formula, space group, theory, N(E) within ~0.4 eV of E_F [states/eV per atom]
N4 Ta1 Ti7, P3m1, HSE06 hybrid DFT, 0.482